Q: What does VASP (PBE, initial state) give for a surface with NC–Si(NH)–O–Si–Br dimers at a strain of +1%?
A: The N 1s XPS peak shift is -0.53 eV, the shift in 2p binding energy of the Si atom on the left is 0.60 eV and the right-atom Si 2p BE shift is 0.94 eV.

Q: What does r2SCAN+rVV10 give for YbCuBi (P6_3mc, hexagonal)?
A: The heat of formation is -0.6 eV per atom.

Q: What does VASP (PBE, half hole) give for HO–Si(O)(O)–O–Si–CH3 dimers at +1% strain?
A: The O 1s XPS peak shift is 1.33 eV and the right-atom Si 2p BE shift is 1.25 eV.

Q: What does GGA-PBE give for the (011) NbRh surface (Pmma, orthorhombic)?
A: The γ_surf is 2.1 J m-2.

Task: estimate the r²SCAN result for BaRu4B4 (P4_2/n, tetragonal).
Answer: net magnetic moment μ 0.0 μB/atom

Q: What does VASP (PBEsol) give for Ge, doped with 10^20.6 cm⁻³ Ga, grown at 800 °C?
A: The log10 hole carrier concentration (cm-3) is 20.60 and the log10 of the solubility limit in cm⁻³ is 20.90.

Task: estimate the r2SCAN+rVV10 result for the (001) MgMo2S7 surface (P-42_1m, tetragonal).
Answer: ionization potential 6.8 eV

Task: estimate the BEEF-vdW, on RPBE's structures result for the (001) MgAu8 surface (C2/m, monoclinic).
Answer: ΔE_ads of O* (DFT, BEEF-vdW) 2.68 eV

Task: estimate the r²SCAN result for Rh3SnB (Pm-3m, cubic).
Answer: heat of formation -0.4 eV per atom

Task: estimate the r2SCAN+rVV10 result for the (102) defect chalcopyrite mercury thiogallate surface.
Answer: semi-local DFT ionization potential (IP) 6.72 eV and electron affinity at the semilocal level 4.65 eV

Task: estimate the HSE result for FeSbS (P2_1/c, monoclinic).
Answer: computed direct band gap 1.70 eV

Q: What does r²SCAN give for the (061) PtAl12 surface (Cmmm, orthorhombic)?
A: The γ_surf is 1.0 J m-2.

Q: What does r²SCAN give for cadmium uranate (R-3m, rhombohedral)?
A: The ρ_calc is 9.12 g/cc, the energy above the lowest-energy combination of other phases is 17 meV atom⁻¹ and the cohesive energy is 5.62 eV per atom.

Q: What does r2SCAN+rVV10 give for TlAlSi2As4 (C2/m)?
A: The heat of formation is -0.2 eV per atom.

Task: estimate the DFT code (r2SCAN) result for GaAs grown in a hydrogen ambient (10^−1 bar, 600 °C, anion share 0.5) with Mg at a doping level of 10^15.4 cm⁻³ and given a post-growth anneal at 450 °C.
Answer: log10 hole carrier concentration (cm-3) 15.40 and supersaturation expressed as a chemical potential difference -0.862 eV

Q: What does r²SCAN give for the (001) YTa6Ru3 surface (P4/mmm, tetragonal)?
A: The E_vac − EF is 2.4 eV.